DFT results

Within r2SCAN meta-GGA, ZrCo2Al (space group Pm-3m) is found to have a volume of 14.0 A^3/atom. Within PET-OMAD-S (machine-learned potential), HfSi₃Ge₃C₇ (space group Cm, No. 8) is found to have a volume of 11.7 A^3/atom. Within DFT (PBEsol), Ni₄MnCr (space group Amm2, No. 38) (remark: doubtful) is found to have a volume of 10.5 A^3/atom. Within r2SCAN meta-GGA, FeSbO₄ (space group Cmmm, No. 65) is found to have a volume of 11.1 A^3/atom. ordered Sc₃Hf₀.₅Zr₀.₅ (space group Pmm2, No. 25) was studied in r2SCAN meta-GGA, where its volume equals 24.1 A^3/atom. Tl₂FrCl₃ (space group I4/mmm, No. 139) was studied in DFT (PBEsol), where its volume equals 36.0 A^3/atom. Within DFT (PBEsol), RaFAt (space group P4/nmm, No. 129) is found to have a volume of 31.4 A^3/atom. Within PET-MAD-S 1.6 (machine-learned potential), KPH (space group P1, No. 1) is found to have a volume of 25.6 A^3/atom. Cr₃Ge (space group Pm-3n, No. 223) was studied in SevenNet-l3i5 (machine-learned potential), where its volume equals 12.1 A^3/atom. Pb3S2Se (space group P21/m) was studied in r2SCAN meta-GGA, where its volume equals 27.6 A^3/atom. CoPdB2 (space group P21/c) was studied in PET-OMat-S (machine-learned potential), where its volume equals 9.2 A^3/atom. AlMn₃Nb₂ (space group P6₃/mmc, No. 194) was studied in r2SCAN meta-GGA, where its volume equals 14.3 A^3/atom.